[GGA-PBEsol] ScAl₅N₆ (#12), -1% uniaxial strain along [010] (remark: without LO-TO splitting): highest phonon wavenumber at q = 0 (without LO–TO splitting) = 759 cm^-1